Computed values

Crystal, Space group, Case, Functional, Remark, Result
CrCu8(001) surface, I4/mmm, 3.6 Å film, r2SCAN, doubtful, spin polarisation near the Fermi level -42.81 %
TiPt2, -, "(010) film, about 8 Å thick, with Pd for the outermost Pt", HSE06, -, spin polarisation near the Fermi level 7.75 %; maximum site-projected spin moment 0.808 μ_B
L12 MnPd3, Pm-3m, "neutral Pd-on-Mn antisite, 32-atom cell", r2SCAN, doubtful, spin polarisation near the Fermi level -28.72 %; cell spin magnetic moment 37.32 μ_B
FeNi5, Cmmm, "(010) surface, 15.6 Å film", LDA, doubtful, spin polarisation near the Fermi level -70.95 %
EuHg3, -, "(0001) film, about 8 Å thick, with Cd for the outermost Eu", PBEsol, -, spin polarisation near the Fermi level 19.26 %; maximum site-projected spin moment 6.973 μ_B
WV2O6, P42/mnm, "(001) surface, 17.2 Å film", BEEF-vdW, "doubtful: the cells may differ in a second way, such as a distortion that only some of them made, so their differences needn't come from the stated change", spin polarisation near the Fermi level 43.35 %
Co4Ga3Ge, P4/mmm, "Ir at the Co position (8-fold site), 1 in 16", r2SCAN, "doubtful: the average over energy may be far from the value at the Fermi level itself, and can even change the other way", spin polarisation near the Fermi level 21.66 %
CuWO4, P21/c, "(001) surface, 7.9 Å film", PBEsol, not the ground state, spin polarisation near the Fermi level 20.42 %; maximum site-projected spin moment 0.585 μ_B
MnCo5(110) surface, P4/mmm, 10.3 Å film, HSE06, -, spin polarisation near the Fermi level -1.01 %; maximum site-projected spin moment 4.106 μ_B
V3Rh5, Amm2, "neutral vanadium monovacancy (site 2 of 3), 32-atom cell", HSE06, -, spin polarisation near the Fermi level 14.74 %; maximum site-projected spin moment 2.078 μ_B
BiNiF6, R-3, "Zn substituting for Ni, 1 in 4", r2SCAN, doubtful, spin polarisation near the Fermi level 23.57 %
USn3, Pm-3m, -, HLE17, not the ground state; doubtful, spin polarisation near the Fermi level 78.05 %; maximum site-projected spin moment 3.128 μ_B
ZrVAg2Ga4, P4mm, -, HSE06, -, spin polarisation near the Fermi level -4.64 %; maximum site-projected spin moment 2.499 μ_B
Sc4Rh2CoPd, R-3m, "neutral Co-on-Pd antisite defect, 32-atom cell", HISS, -, spin polarisation near the Fermi level 47.46 %; maximum site-projected spin moment 1.733 μ_B
Rb2NaTiF6, Fm-3m, "O at the F position, 1 in 24", r2SCAN, doubtful, spin polarisation near the Fermi level 61.98 %
GdH3, P-3c1, "neutral Gd vacancy, 24-atom cell", HSE06, doubtful, spin polarisation near the Fermi level 19.57 %
Ta6Cr5Mn(001) surface, Immm, 6.5 Å film, r2SCAN+rVV10, doubtful, spin polarisation near the Fermi level -43.12 %
HfCoAl2, P4/mmm, "Zr at the Hf position, 1 in 8", r2SCAN+rVV10, doubtful, spin polarisation near the Fermi level -13.89 %; cell spin magnetic moment 6.539 μ_B
SrMoF6, R-3, "O substituting for F, 4.17% O", GAM, -, spin polarisation near the Fermi level 100 %; cell spin magnetic moment 7 μ_B; maximum site-projected spin moment 1.774 μ_B
MnPdNiGa, I-4m2, "(100) surface, 3.8 Å film", r2SCAN, doubtful, spin polarisation near the Fermi level 8.94 %
Cu2C3S3, P-1, "vanadium at the Cu position (site 1 of 3), 1 in 8", HSE06, -, spin polarisation near the Fermi level -25.61 %; cell spin magnetic moment 2.001 μ_B; maximum site-projected spin moment 1.993 μ_B
MgCe2Si2, P4/mbm, "Ca substituting for Mg, 1 in 6", PBEsol, "doubtful: the average over energy may be far from the value at the Fermi level itself, and can even change the other way", spin polarisation near the Fermi level 44.89 %
TiCrIr6, P-6m2, "neutral Cr-on-Ir antisite defect (site 1 of 2), 24-atom cell", r2SCAN+rVV10, -, spin polarisation near the Fermi level 13.96 %; maximum site-projected spin moment 2.498 μ_B
Ta5Fe, P4/mmm, "(110) surface, 4.5 Å film", HSE06, -, spin polarisation near the Fermi level -25.56 %; maximum site-projected spin moment 2.511 μ_B